DFT results

With HSE06 with spin–orbit coupling, we obtain for NbPt2Sn2Y (Pmn2_1, orthorhombic) a undoped Seebeck coefficient (a, 600 K) of 185 μV/K, a undoped Seebeck coefficient (a, 900 K) of 90 μV/K, a undoped Seebeck coefficient (b, 600 K) of -664 μV/K, a undoped Seebeck coefficient (b, 900 K) of -330 μV/K, a undoped Seebeck coefficient (c, 600 K) of -326 μV/K and a undoped Seebeck coefficient (c, 900 K) of -262 μV/K.
Calculations on free holes in Ag2CdO4 (I4_1/amd, tetragonal) with HSE06 with spin–orbit coupling yield a Seebeck coefficient at 600 K (doping 1e+18 per cm³) of 825 μV/K, a Seebeck coefficient at 600 K (doping 1e+19 per cm³) of 627 μV/K, a Seebeck coefficient at 600 K (doping 1e+20 per cm³) of 429 μV/K and a Seebeck coefficient at 600 K (doping 1e+21 per cm³) of 233 μV/K.